Task: estimate the r²SCAN result for TaMnRu2 (P4/mmm).
Answer: avg. Bader vol. (Ta) 12.8 Å³, avg. Bader vol. (Mn) 10.7 Å³ and avg. Bader vol. (Ru) 17.6 Å³

Q: What does r²SCAN give for Ca2PtCu4Ge3 (P-4m2)?
A: The avg. Bader vol. (Ca) is 13.4 Å³, the avg. Bader vol. (Pt) is 23.1 Å³, the avg. Bader vol. (Cu) is 15.2 Å³ and the avg. Bader vol. (Ge) is 20.3 Å³.

Q: What does r²SCAN give for MgCN2 (I-42d)?
A: The avg. Bader vol. (Mg) is 5.5 Å³, the avg. Bader vol. (C) is 7.0 Å³ and the avg. Bader vol. (N) is 21.2 Å³.

Task: estimate the r²SCAN result for MgAu2Zn4 (R-3m).
Answer: avg. Bader vol. (Mg) 5.7 Å³, avg. Bader vol. (Au) 24.9 Å³ and avg. Bader vol. (Zn) 15.1 Å³